Computed values

Compound & Space group & Method & Remark & Ge$_3$Si$_3$N$_8$–C$_3$Si$_3$N$_8$ mixing energy (Pm endmembers as reference) [meV atom⁻¹] \\
\hline
monoclinic ordered Ge$_{0.5}$Si$_{1.5}$CN$_4$ & Pm, No. 6 & r²SCAN & doubtful: the cell and its end members may not have kept one structure & -34.73 \\